According to optB88-vdW//rev-vdW-DF2, the reaction Ru(C6H6)(chd)* → Ru(cyclo[CCHCHCHCHCH])(chd)* + H* on Ru(0001) precovered with 1.3 chd per nm² (1.59 nm² cell, chd: 1,3-cyclohexadiene) (remark: the same calculation in rev-vdW-DF2 missed its lab check on clean surfaces' barriers; the search may have missed a lower arrangement of the layer; any barrier to entering the layer is left out) has an apparent activation energy relative to the gas-phase reactant of -0.64 eV.
At the rev-vdW-DF2 level, the reaction Mo(CH2CHCH2)Cp(CO)2* → Mo(CH2CHCH2)Cp(CO)* + CO* on Mo(110) precovered with 2.9 CH2CHCH2 per nm² (periodic surface cell of 1.75 square nanometres) (remark: this method missed its lab check on clean surfaces' barriers; the layer rearranges into a higher form than its reference, and a lower one may exist; the search may have missed a lower arrangement of the layer; only an estimate, as no saddle converged) shows an apparent activation energy relative to the gas-phase reactant of -1.89 eV and an E<sub>TS</sub>(covered) − E<sub>TS</sub>(clean), both relative to the gas phase of 2.90 eV.